First-principles data

La on Al's site next to La on Al's site in alpha-Al2O3 in R-3c (charge +1, spin 1/2, about C1 symmetry, nucleus: O with 2 Al at 1.88 to 1.94 Å and 2 La at 2.20 to 2.41 Å, 2.16 Å from the atom with the most spin) was studied in r2SCAN on HSE06 geometries (remark: in a test radical the isotropic part was over 25% off the all-electron value), where its isotropic ¹⁷O hyperfine coupling a equals -75.3 MHz and its axial ¹⁷O hyperfine coupling b (A∥ = a + 2b) equals -60.2 MHz.
A pair made of substitutional Ca on the Y site and substitutional Ca on the Y site (Ca_Y–Ca_Y) in cubic yttrium oxide in Ia-3, cubic (charge -1, spin 1/2, on the Y site with 6 O at a mean 2.28 Å and the Y site with 6 O at a mean 2.28 Å, about C1 symmetry, nucleus: O with 4 Y at 2.25 to 2.37 Å, 2.89 Å from the atom with the most spin) was studied in HSE06 hybrid DFT (remark: this charge is never the stable one), where its isotropic ¹⁷O hyperfine coupling a equals -10.4 MHz, its axial ¹⁷O hyperfine coupling b (A∥ = a + 2b) equals -9.64 MHz, its quadrupole coupling eQVzz/h of ¹⁷O equals 1.06 MHz, its field-gradient asymmetry η equals 0.72, its net spin on the atom (in its Voronoi cell) equals 0.054 electrons and its net s spin on the atom (in its PAW sphere) equals 0.002 electrons.
Cu on Zn's site next to Sn on Zn's site in wurtzite ZnO in P63mc (charge +2, spin 1/2, about C1 symmetry, nucleus: O with 1 Cu at 1.90 Å and 3 Zn at 1.97 to 2.00 Å, 1.9 Å from the atom with the most spin) was studied in HSE06 hybrid DFT, where its isotropic ¹⁷O hyperfine coupling a equals -9.27 MHz, its axial ¹⁷O hyperfine coupling b (A∥ = a + 2b) equals -9.75 MHz, its quadrupole coupling eQVzz/h of ¹⁷O equals -0.96 MHz, its field-gradient asymmetry η equals 0.61, its net spin on the atom (in its Voronoi cell) equals 0.052 electrons and its net s spin on the atom (in its PAW sphere) equals 0.001 electrons.
Within r2SCAN on HSE06 geometries, a pair made of a missing O atom and substitutional Al on the Ti site (V_O–Al_Ti) in tetragonal strontium titanate in I4/mcm, tetragonal (charge +2, spin 1/2, on the O site with 4 Sr and 2 Ti at a mean 2.49 Å, about C1 symmetry, nucleus: O with 1 Al at 1.85 Å, 1 Ti at 1.93 Å and 3 Sr at 2.74 to 2.85 Å, 2.64 Å from the atom with the most spin, mean of 2 alike) (remark: some of the distortion may be the host's own; in a test radical the isotropic part was over 25% off the all-electron value) is found to have an isotropic ¹⁷O hyperfine coupling a of -2.42 MHz and an axial ¹⁷O hyperfine coupling b (A∥ = a + 2b) of -3.90 MHz.
Substitutional Ni on the Ti site (Ni_Ti) in rutile (titanium dioxide) (charge +2, spin 1, about Cs symmetry, nucleus: O with 3 Ti at 1.88 to 2.13 Å, 2.74 Å from the atom with the most spin) was studied in PBEsol on HSE06 geometries (remark: a lower, rearranged state exists; the ground state is unsure; not a gapped ground state in this method), where its isotropic ¹⁷O hyperfine coupling a equals -4.15 MHz, its axial ¹⁷O hyperfine coupling b (A∥ = a + 2b) equals 2.94 MHz, its quadrupole coupling eQVzz/h of ¹⁷O equals -1.54 MHz and its net spin on the atom (in its Voronoi cell) equals 0.070 electrons.
Within PBEsol on HSE06 geometries, a pair made of the O self-interstitial and substitutional Si on the Hf site (O_i–Si_Hf) in polar orthorhombic hafnium oxide in Pca21, orthorhombic (charge +1, spin 1/2, about C1 symmetry, nucleus: O with 1 O at 1.31 Å, 1 Si at 1.81 Å and 1 Hf at 2.87 Å, part of the defect and with the most spin) (remark: the electron may be partly the host's own) is found to have an isotropic ¹⁷O hyperfine coupling a of -27.1 MHz, an axial ¹⁷O hyperfine coupling b (A∥ = a + 2b) of -80.2 MHz, a quadrupole coupling eQVzz/h of ¹⁷O of 11.5 MHz and a net spin on the atom (in its Voronoi cell) of 0.451 electrons.
Within DD-PBE0 on HSE06 geometries, Hf on In's site next to interstitial F in bixbyite In2O3 in Ia-3 (charge +1, spin 1/2, on the In site with 6 O at a mean 2.19 Å, about C1 symmetry, nucleus: O with 1 Hf at 2.12 Å, 2 In at 2.13 to 2.34 Å and 1 F at 2.23 Å, with the most spin) (remark: a lower, rearranged state exists) is found to have an isotropic ¹⁷O hyperfine coupling a of -52.0 MHz, an axial ¹⁷O hyperfine coupling b (A∥ = a + 2b) of -127 MHz, a quadrupole coupling eQVzz/h of ¹⁷O of -12.8 MHz and a net spin on the atom (in its Voronoi cell) of 0.829 electrons.
A pair made of substitutional Nb on the Zr site and substitutional Ge on the Zr site (Nb_Zr–Ge_Zr) in monoclinic zirconia (charge 0, spin 1/2, about C1 symmetry, nucleus: O with 3 Zr at 2.09 to 2.17 Å, 2.54 Å from the atom with the most spin) was studied in r2SCAN on HSE06 geometries (remark: this charge is never the stable one; in a test radical the isotropic part was over 25% off the all-electron value), where its isotropic ¹⁷O hyperfine coupling a equals -38.3 MHz and its axial ¹⁷O hyperfine coupling b (A∥ = a + 2b) equals -5.56 MHz.
A pair made of substitutional Y on the Hf site and substitutional F on the O site (Y_Hf–F_O) in HZO in Pc, monoclinic (polar orthorhombic phase, Hf and Zr in alternate (001) planes, charge +1, spin 1/2, on the O site with 2 Hf and 1 Zr at a mean 2.11 Å, about C1 symmetry, nucleus: O with 2 Zr at 2.05 to 2.35 Å, 1 Hf at 2.14 Å and 1 O at 2.35 Å, 2.35 Å from the atom with the most spin) was studied in r2SCAN on HSE06 geometries (remark: a lower, rearranged state exists; in a test radical the isotropic part was over 25% off the all-electron value), where its isotropic ¹⁷O hyperfine coupling a equals -52.3 MHz and its axial ¹⁷O hyperfine coupling b (A∥ = a + 2b) equals -51.9 MHz.
Al on Si's site next to Y on Zr's site in ZrSiO4 in I41/amd (charge -1, spin 1/2, about Cs symmetry, nucleus: O with 1 Si at 1.63 Å and 2 Zr at 2.13 to 2.31 Å, 2.74 Å from the atom with the most spin, mean of 2 alike) was studied in DD-PBE0 on HSE06 geometries, where its isotropic ¹⁷O hyperfine coupling a equals -6.60 MHz, its axial ¹⁷O hyperfine coupling b (A∥ = a + 2b) equals -5.93 MHz, its quadrupole coupling eQVzz/h of ¹⁷O equals 2.89 MHz and its net spin on the atom (in its Voronoi cell) equals 0.031 electrons.
As on Si's site next to Zr on Si's site in alpha-quartz SiO2 in P3221 (charge 0, spin 1/2, about C1 symmetry, nucleus: O with 1 As at 1.72 Å and 1 Zr at 1.98 Å, 1.72 Å from the atom with the most spin) was studied in HSE06 hybrid DFT (remark: this charge is never the stable one), where its isotropic ¹⁷O hyperfine coupling a equals -5.96 MHz, its axial ¹⁷O hyperfine coupling b (A∥ = a + 2b) equals -5.40 MHz, its quadrupole coupling eQVzz/h of ¹⁷O equals -6.42 MHz, its field-gradient asymmetry η equals 0.15, its net spin on the atom (in its Voronoi cell) equals 0.026 electrons and its net s spin on the atom (in its PAW sphere) equals 0.001 electrons.
Within HSE06 hybrid DFT, a pair made of a H interstitial defect and substitutional B on the Mg site (H_i–B_Mg) in magnesium oxide (charge +1, spin 1/2, about Cs symmetry, nucleus: O with 1 B at 1.51 Å and 5 Mg at 2.10 to 2.38 Å, 1.51 Å from the atom with the most spin, mean of 2 alike) (remark: this charge is never the stable one) is found to have an isotropic ¹⁷O hyperfine coupling a of -42.1 MHz, an axial ¹⁷O hyperfine coupling b (A∥ = a + 2b) of -9.38 MHz, a quadrupole coupling eQVzz/h of ¹⁷O of -4.38 MHz, a field-gradient asymmetry η of 0.14, a net spin on the atom (in its Voronoi cell) of 0.055 electrons and a net s spin on the atom (in its PAW sphere) of 0.005 electrons.
Within PBEsol on HSE06 geometries, substitutional Mn on the Ga site (Mn_Ga) in monoclinic gallium oxide (charge -1, spin 5/2, on the Ga site with 6 O at a mean 2.00 Å, about Cs symmetry, nucleus: O with 2 Ga at 1.80 to 1.89 Å and 1 Mn at 2.09 Å, 2.09 Å from the atom with the most spin, mean of 2 alike) is found to have an isotropic ¹⁷O hyperfine coupling a of -9.66 MHz, an axial ¹⁷O hyperfine coupling b (A∥ = a + 2b) of -1.05 MHz, a quadrupole coupling eQVzz/h of ¹⁷O of -4.56 MHz and a net spin on the atom (in its Voronoi cell) of 0.075 electrons.
Within PBEsol on HSE06 geometries, Ga on Ge's site in rutile GeO2 in P42/mnm (charge 0, spin 1/2, about Cs symmetry, nucleus: O with 2 Ge at 1.97 to 2.00 Å and 1 Ga at 2.06 Å, with the most spin) is found to have an isotropic ¹⁷O hyperfine coupling a of -14.0 MHz, an axial ¹⁷O hyperfine coupling b (A∥ = a + 2b) of -48.8 MHz, a quadrupole coupling eQVzz/h of ¹⁷O of 0.28 MHz and a net spin on the atom (in its Voronoi cell) of 0.329 electrons.
A pair made of substitutional N on the O site and substitutional F on the O site (N_O–F_O) in zircon-type hafnium silicate (charge +1, spin 1/2, about Cs symmetry, nucleus: O with 1 Si at 1.62 Å and 2 Hf at 2.12 to 2.27 Å, 2.85 Å from the atom with the most spin, mean of 2 alike) was studied in r2SCAN on HSE06 geometries (remark: in a test radical the isotropic part was over 25% off the all-electron value), where its isotropic ¹⁷O hyperfine coupling a equals -2.46 MHz and its axial ¹⁷O hyperfine coupling b (A∥ = a + 2b) equals -2.86 MHz.